Relaxed structures from a DFT study of interstitial Pd in InAlP2 (P-4m2)

They can include metastable forms and reference structures, such as a clean host or a free molecule. Learned potentials proposed many of the starting structures, and made any amorphous part.

A periodic cell (Al12In12P24Pd), relaxed in HSE06:
49
Lattice="-4.0164 -8.0328 -5.6938 4.0164 -8.0328 5.6938 -8.0328 4.0164 5.6938" pbc="T T T"
Al -2.004 -10.058 -2.839
Al -6.074 -6.047 -2.82
P -2.005 -8.05 -1.55
P -2.004 -4.037 -1.554
P -2.021 -12.07 -1.55
P -6.026 -8.057 -1.538
P -6.022 -4.029 -1.548
In -0.033 -12.044 0.01
In -8.022 -8.052 0.021
In -4.01 -8.047 0.002
In -8.004 -4.051 0.016
In -4.007 -4.034 -0.006
In -0.032 -0.045 0.009
P -4.008 -6.036 1.545
P -0.001 -6.042 1.548
P -3.988 -2.028 1.545
P -0.058 -14.076 1.599
P -4.017 -10.054 1.553
P -0.006 -10.048 1.554
P -8.028 -6.044 1.563
P -7.966 -2.018 1.603
P 0.01 -2.04 1.554
Al -2.014 -10.056 2.849
Al -6.012 -6.016 2.845
Al -2.004 -6.039 2.85
Al 2.006 -6.043 2.848
Al -10.036 -2.027 2.839
Al -6.023 -10.062 2.859
Al 2.001 -10.063 2.851
Al -5.963 -2.031 2.875
Al -1.994 -2.03 2.855
P -6.026 -12.1 4.117
P 1.999 -8.051 4.139
P -6.025 -8.026 4.121
P -2.001 -8.049 4.142
P -6.007 -4.033 4.164
P -2.007 -4.036 4.153
P -6.008 -0.027 4.163
In 0.003 -8.054 5.696
In -3.984 -8.025 5.705
In -8.03 -4.03 5.691
In -4.003 -4.03 5.714
In -0.003 -4.031 5.706
In -8.031 -0.026 5.69
Pd -6.026 -10.074 5.805
P -0.019 -6.048 7.239
P -4.024 -6.036 7.256
P -4.016 -2.024 7.256
Al -2.014 -6.077 8.542

A periodic cell (Al12In12P24Pd, charge +4), relaxed in HSE06:
49
Lattice="-4.0164 -8.0328 -5.6938 4.0164 -8.0328 5.6938 -8.0328 4.0164 5.6938" pbc="T T T"
P -3.906 -6.141 -4.081
Al -6.014 -6.104 -2.85
Al -1.974 -10.262 -2.672
Al -1.974 -5.837 -2.681
P -5.862 -4.027 -1.662
P -2.016 -8.075 -1.594
P -6.08 -8.026 -1.494
P -1.98 -3.88 -1.454
P -2.002 -12.212 -1.425
In -7.837 -4.013 -0.208
In -4.087 -8.03 0.002
In -3.993 -3.993 0.06
P -4.01 -10.061 1.532
P 0.004 -10.061 1.496
P -4.037 -6.028 1.522
P -0.033 -6.01 1.531
P -8.12 -5.95 1.569
Pd -10.052 -4.025 1.559
P -8.112 -2.073 1.569
P -4.019 -1.985 1.561
P 0.104 -1.928 1.645
Al -6.017 -9.976 2.825
Al -1.993 -10.012 2.794
Al -6.023 -5.97 2.826
Al -2.046 -6.021 2.835
Al -6.019 -2.044 2.839
Al -2.034 -1.953 2.879
P 1.849 -8.053 4.075
P -6.045 -7.993 4.098
P -2.03 -8.044 4.126
P -5.984 -4.011 4.131
P -1.981 -4.003 4.095
P -6.053 -0.024 4.112
P -6.006 -12.042 4.168
In 3.844 -8.043 5.478
In -4.051 -8.007 5.628
In -7.962 -8.086 5.694
In -0.086 -8.028 5.724
In -7.938 -4.005 5.663
In -3.966 -4.009 5.668
In -0.049 -4.046 5.718
In -7.968 0.038 5.71
In -4.101 -0.011 5.686
P -3.992 -6.033 7.231
P 0.014 -6.029 7.259
P -4.021 -2.013 7.253
Al -1.987 -6.064 8.541
Al -6.02 -6.022 8.479
Al -6.046 -2.031 8.501

A periodic cell (Al12In12P24Pd, charge +3, net moment 1 μB), relaxed in HSE06:
49
Lattice="-4.0164 -8.0328 -5.6938 4.0164 -8.0328 5.6938 -8.0328 4.0164 5.6938" pbc="T T T"
P -3.886 -6.142 -4.081
Al -6.001 -6.107 -2.862
Al -1.982 -10.196 -2.635
Al -1.968 -5.878 -2.645
P -5.883 -4.039 -1.646
P -6.063 -8.021 -1.491
P -2.005 -8.047 -1.479
P -1.987 -12.183 -1.432
P -1.977 -3.896 -1.439
In -7.913 -4.025 -0.244
In -4.077 -8.023 0.038
In -4.004 -3.999 0.063
P -4.004 -10.056 1.535
P 0.02 -10.079 1.524
P -8.131 -2.084 1.549
P -4.045 -6.019 1.554
P -0.02 -5.991 1.557
P -8.143 -5.941 1.562
Pd -10.055 -4.02 1.598
P -4.024 -1.99 1.567
P 0.108 -1.91 1.639
Al -6.031 -9.995 2.779
Al -1.991 -10.029 2.805
Al -6.052 -5.961 2.832
Al -6.042 -2.056 2.83
Al -2.039 -6.019 2.852
Al -2.023 -1.95 2.875
P -6.013 -12.052 4.047
P -2.023 -8.051 4.128
P -6.053 -8.01 4.071
P 1.892 -8.048 4.079
P -6.013 -4.007 4.149
P -1.979 -3.996 4.106
P -6.066 -0.018 4.083
In -4.064 -8.04 5.616
In -7.95 -8.092 5.703
In -0.058 -8.043 5.709
In -7.956 -4.005 5.72
In -3.982 -4.01 5.655
In -0.034 -4.036 5.715
In -4.108 0.012 5.662
In -7.958 0.05 5.726
P -4.009 -6.049 7.195
P 0.03 -6.04 7.235
P -4.037 -1.995 7.214
Al -1.996 -6.069 8.477
Al -6.006 -6.034 8.496
Al -6.033 -2.017 8.511
In -4.113 -4.029 11.151

A periodic cell (Al12In12P24Pd, charge +2, net moment 2 μB), relaxed in HSE06 with forces of up to 0.13 eV/Å left:
49
Lattice="-4.0164 -8.0328 -5.6938 4.0164 -8.0328 5.6938 -8.0328 4.0164 5.6938" pbc="T T T"
Pd -3.545 -8.028 -3.234
Al -6.059 -6 -2.799
P -2.026 -12.065 -1.539
P -5.963 -8.038 -1.53
P -1.944 -8.036 -1.46
P -6.004 -4.008 -1.517
P -2.016 -4.004 -1.542
In -4.014 -12.046 0.031
In -7.985 -8.044 0.015
In -8.003 -4.01 0.026
In -4.007 -4.024 0.026
In -3.985 -8.03 0.099
P -7.975 -6.028 1.539
P -7.977 -1.994 1.538
P -3.989 -2.018 1.55
P -0.034 -13.958 1.568
P -3.989 -10.058 1.571
P 0.007 -10.086 1.565
P -3.987 -6.005 1.578
P 0.011 -5.972 1.569
P -0.031 -2.111 1.576
Al -6.001 -10.042 2.833
Al -5.98 -2.008 2.847
Al -2.003 -10.048 2.879
Al -9.916 -6.067 2.86
Al -5.988 -6.022 2.857
Al -2 -6.023 2.879
Al -9.913 -1.967 2.857
Al -2.038 -2.043 2.898
P -5.941 -12.054 4.113
P -5.953 -8.04 4.123
P -1.968 -8.035 4.146
P 1.959 -8.035 4.11
P -5.992 -4.013 4.142
P -5.941 0.003 4.12
P -1.993 -4.035 4.18
In -7.977 -7.959 5.576
In -7.968 -0.067 5.573
In -3.966 -8.02 5.692
In 0.004 -8.04 5.724
In -3.99 -4.024 5.718
In -7.872 -4.011 5.792
P -3.995 -6.031 7.244
P 0.022 -6.027 7.238
P -3.992 -2.012 7.242
Al -5.994 -6.04 8.516
Al -1.981 -6.03 8.516
Al -5.992 -1.996 8.518
In -3.998 -4.025 11.168

A periodic cell (Al12In12P24Pd, charge +2), relaxed in DD-RSH-CAM with forces of up to 0.11 eV/Å left:
49
Lattice="-4.0164 -8.0328 -5.6938 4.0164 -8.0328 5.6938 -8.0328 4.0164 5.6938" pbc="T T T"
Pd -3.535 -8.047 -3.252
Al -6.059 -6.001 -2.795
P -2.028 -12.069 -1.542
P -5.968 -8.037 -1.532
P -6.01 -4.008 -1.518
P -2.034 -4.003 -1.546
P -1.957 -8.032 -1.443
In -4.014 -12.045 0.029
In -7.985 -8.041 0.023
In -8.001 -4.008 0.042
In -4.016 -4.025 0.032
In -4.002 -8.029 0.099
P -0.015 -13.947 1.598
P -3.979 -10.058 1.576
P 0.018 -10.104 1.567
P -7.974 -6.028 1.559
P -3.986 -6.005 1.587
P 0.019 -5.954 1.572
P -0.02 -2.138 1.605
P -7.981 -1.993 1.559
P -3.996 -2.018 1.559
Al -5.988 -10.039 2.834
Al -9.949 -6.093 2.828
Al -9.954 -1.943 2.826
Al -1.994 -10.051 2.879
Al -5.982 -6.015 2.868
Al -1.994 -6.02 2.877
Al -5.984 -2.016 2.858
Al -2.046 -2.043 2.9
P -5.929 -12.052 4.109
P -5.938 -8.039 4.12
P -1.96 -8.036 4.138
P 1.958 -8.037 4.104
P -5.936 0.003 4.118
P -5.981 -4.014 4.154
P -1.989 -4.034 4.174
In -7.982 -7.996 5.548
In -7.986 -0.029 5.543
In -3.955 -8.025 5.698
In 0.005 -8.04 5.729
In -7.92 -4.008 5.749
In -3.988 -4.023 5.718
P 0.027 -6.024 7.244
P -3.984 -6.03 7.251
P -3.979 -2.013 7.253
Al -5.984 -6.047 8.51
Al -1.974 -6.034 8.518
Al -5.983 -1.993 8.51
In -3.991 -3.992 11.152

A periodic cell (Al12In12P24Pd, charge +1, net moment 1 μB), relaxed in DD-RSH-CAM:
49
Lattice="-4.0164 -8.0328 -5.6938 4.0164 -8.0328 5.6938 -8.0328 4.0164 5.6938" pbc="T T T"
Pd -3.847 -8.044 -3.203
Al -6.056 -5.998 -2.815
P -2.041 -12.055 -1.559
P -2.044 -4.012 -1.56
P -6.024 -8.035 -1.519
P -1.974 -8.028 -1.477
P -6.035 -4.01 -1.514
In -4.021 -12.052 0.023
In -8.045 -8.032 0.044
In -8.034 -4.012 0.034
In -4.02 -4.017 0.023
In -4.012 -8.031 0.082
P -0.029 -13.917 1.561
P -4.009 -10.06 1.576
P -0.013 -10.077 1.56
P -8.035 -6.017 1.576
P -4.017 -6.005 1.581
P -0.016 -5.985 1.561
P -0.036 -2.16 1.563
P -8.033 -2.003 1.568
P -4.021 -2.012 1.563
Al -6.019 -10.041 2.842
Al -10.028 -1.99 2.849
Al -2.015 -10.054 2.875
Al -10.033 -6.038 2.854
Al -6.021 -6.013 2.86
Al -2.018 -6.018 2.874
Al -6.02 -2.021 2.852
Al -2.044 -2.043 2.88
P -5.986 -12.055 4.12
P -5.986 -8.032 4.12
P -2.003 -8.036 4.143
P 1.945 -8.036 4.098
P -5.982 -0.004 4.117
P -6.02 -4.015 4.155
P -2.017 -4.031 4.18
In -8.024 -7.971 5.571
In -8.025 -0.061 5.566
In -4.002 -8.035 5.705
In -0.014 -8.04 5.716
In -4.021 -4.021 5.716
In -7.975 -4.014 5.753
P 0.003 -6.029 7.25
P -4.018 -6.031 7.256
P -4.018 -2.014 7.265
Al -6.028 -6.046 8.519
Al -2.003 -6.032 8.526
Al -6.033 -1.992 8.523
In -4.036 -4.002 11.214

A periodic cell (Al12In12P24Pd), relaxed in DD-RSH-CAM:
49
Lattice="-4.0164 -8.0328 -5.6938 4.0164 -8.0328 5.6938 -8.0328 4.0164 5.6938" pbc="T T T"
Al -2.004 -10.059 -2.838
Al -6.075 -6.047 -2.818
P -2.021 -12.07 -1.556
P -2.005 -8.05 -1.557
P -6.022 -4.028 -1.553
P -2.004 -4.036 -1.56
P -6.026 -8.058 -1.543
In -0.033 -12.045 0.01
In -8.021 -8.052 0.022
In -4.01 -8.047 0.002
In -8.004 -4.049 0.016
In -4.007 -4.034 -0.006
In -0.031 -0.044 0.009
P -0.059 -14.076 1.605
P -4.018 -10.054 1.558
P -0.006 -10.048 1.559
P -8.028 -6.044 1.568
P -4.008 -6.036 1.55
P -0.001 -6.042 1.554
P -7.965 -2.018 1.609
P -3.988 -2.029 1.551
P 0.01 -2.04 1.56
Al -2.015 -10.056 2.849
Al -6.012 -6.015 2.845
Al -2.004 -6.038 2.85
Al 2.006 -6.043 2.849
Al -10.036 -2.027 2.839
Al -6.023 -10.062 2.86
Al 2 -10.062 2.851
Al -5.962 -2.031 2.877
Al -1.993 -2.03 2.855
P -6.026 -12.102 4.111
P 1.999 -8.051 4.134
P -6.025 -8.024 4.116
P -2 -8.048 4.136
P -2.006 -4.036 4.148
P -6.006 -4.034 4.159
P -6.007 -0.026 4.158
In 0.003 -8.055 5.695
In -3.984 -8.026 5.705
In -8.03 -4.03 5.691
In -4.003 -4.031 5.714
In -0.002 -4.031 5.706
In -8.03 -0.026 5.69
Pd -6.026 -10.073 5.806
P -0.019 -6.049 7.244
P -4.025 -6.037 7.261
P -4.016 -2.024 7.262
Al -2.014 -6.077 8.542

A periodic cell (Al12In12P24Pd, charge +4), relaxed in DD-RSH-CAM:
49
Lattice="-4.0164 -8.0328 -5.6938 4.0164 -8.0328 5.6938 -8.0328 4.0164 5.6938" pbc="T T T"
P -3.908 -6.142 -4.075
Al -6.014 -6.104 -2.85
Al -1.973 -10.262 -2.672
Al -1.974 -5.84 -2.681
P -5.859 -4.026 -1.67
P -2.016 -8.075 -1.597
P -6.081 -8.025 -1.499
P -1.981 -3.88 -1.462
P -2.003 -12.212 -1.43
In -7.838 -4.012 -0.207
In -4.086 -8.031 0.001
In -3.993 -3.993 0.059
P -4.01 -10.062 1.539
P 0.004 -10.061 1.501
P -4.037 -6.029 1.527
P -0.034 -6.01 1.538
P -8.118 -5.95 1.574
Pd -10.053 -4.025 1.563
P -8.11 -2.071 1.575
P -4.018 -1.985 1.566
P 0.102 -1.93 1.652
Al -6.017 -9.977 2.827
Al -1.993 -10.012 2.794
Al -6.023 -5.97 2.824
Al -2.047 -6.021 2.835
Al -6.018 -2.042 2.837
Al -2.034 -1.951 2.878
P 1.846 -8.053 4.069
P -6.046 -7.992 4.092
P -2.03 -8.044 4.119
P -5.983 -4.01 4.122
P -1.98 -4.002 4.087
P -6.053 -0.024 4.105
P -6.007 -12.041 4.162
In 3.845 -8.045 5.48
In -4.051 -8.009 5.628
In -7.962 -8.089 5.695
In -0.087 -8.027 5.724
In -7.937 -4.004 5.661
In -3.966 -4.009 5.667
In -0.05 -4.046 5.719
In -7.97 0.041 5.71
In -4.101 -0.01 5.686
P -3.991 -6.034 7.237
P 0.014 -6.029 7.265
P -4.022 -2.013 7.26
Al -1.987 -6.063 8.543
Al -6.019 -6.021 8.48
Al -6.047 -2.032 8.503

A periodic cell (Al12In12P24Pd, charge +3, net moment 1 μB), relaxed in DD-RSH-CAM:
49
Lattice="-4.0164 -8.0328 -5.6938 4.0164 -8.0328 5.6938 -8.0328 4.0164 5.6938" pbc="T T T"
P -3.889 -6.141 -4.075
Al -6.002 -6.106 -2.863
Al -1.982 -10.196 -2.637
Al -1.967 -5.879 -2.647
P -5.876 -4.039 -1.655
P -6.062 -8.021 -1.497
P -2.005 -8.047 -1.486
P -1.988 -12.183 -1.438
P -1.977 -3.897 -1.445
In -7.907 -4.024 -0.242
In -4.075 -8.024 0.037
In -4.002 -4 0.063
P -4.006 -10.056 1.541
P 0.02 -10.079 1.53
P -4.044 -6.02 1.56
P -0.02 -5.991 1.564
P -8.14 -5.943 1.567
Pd -10.055 -4.02 1.597
P -8.127 -2.081 1.554
P -4.024 -1.989 1.573
P 0.105 -1.911 1.646
Al -6.031 -9.997 2.784
Al -1.992 -10.029 2.805
Al -6.051 -5.962 2.831
Al -6.042 -2.055 2.829
Al -2.04 -6.019 2.852
Al -2.024 -1.95 2.874
P -6.013 -12.052 4.051
P -2.023 -8.051 4.121
P -6.054 -8.01 4.065
P 1.886 -8.048 4.072
P -6.013 -4.007 4.142
P -1.977 -3.996 4.1
P -6.067 -0.018 4.077
In -4.063 -8.041 5.615
In -7.951 -8.094 5.703
In -0.06 -8.043 5.709
In -7.957 -4.005 5.718
In -3.982 -4.01 5.652
In -0.034 -4.036 5.716
In -4.108 0.012 5.66
In -7.959 0.051 5.726
P -4.008 -6.049 7.202
P 0.028 -6.04 7.241
P -4.036 -1.995 7.221
Al -1.996 -6.066 8.482
Al -6.006 -6.033 8.496
Al -6.033 -2.017 8.511
In -4.12 -4.029 11.155

A periodic cell (Al12In12P24Pd, charge +2, net moment 2 μB), relaxed in DD-RSH-CAM with forces of up to 0.11 eV/Å left:
49
Lattice="-4.0164 -8.0328 -5.6938 4.0164 -8.0328 5.6938 -8.0328 4.0164 5.6938" pbc="T T T"
Pd -3.544 -8.028 -3.232
Al -6.057 -6.001 -2.8
P -2.027 -12.067 -1.544
P -5.964 -8.037 -1.535
P -1.937 -8.036 -1.466
P -6.003 -4.009 -1.524
P -2.017 -4.002 -1.547
In -4.015 -12.046 0.031
In -7.985 -8.043 0.016
In -8.002 -4.01 0.025
In -4.008 -4.024 0.026
In -3.982 -8.03 0.096
P -7.977 -6.027 1.545
P -7.979 -1.994 1.544
P -0.031 -13.959 1.57
P -3.99 -10.057 1.577
P 0.006 -10.088 1.573
P -3.988 -6.006 1.583
P 0.01 -5.97 1.577
P -0.028 -2.11 1.577
P -3.989 -2.019 1.556
Al -6.002 -10.043 2.834
Al -5.981 -2.008 2.847
Al -2.004 -10.049 2.88
Al -9.917 -6.068 2.863
Al -5.989 -6.022 2.857
Al -2.001 -6.023 2.88
Al -9.915 -1.965 2.86
Al -2.035 -2.042 2.897
P -5.942 -12.054 4.109
P -5.951 -8.04 4.117
P -1.967 -8.036 4.141
P 1.956 -8.035 4.101
P -5.993 -4.013 4.135
P -5.94 0.004 4.113
P -1.993 -4.034 4.173
In -7.977 -7.96 5.576
In -7.968 -0.066 5.573
In -3.965 -8.02 5.692
In 0.004 -8.04 5.725
In -3.99 -4.024 5.717
In -7.872 -4.011 5.794
P -3.995 -6.031 7.249
P 0.022 -6.027 7.245
P -3.992 -2.012 7.248
Al -5.994 -6.04 8.516
Al -1.981 -6.029 8.517
Al -5.992 -1.996 8.518
In -4.003 -4.024 11.169
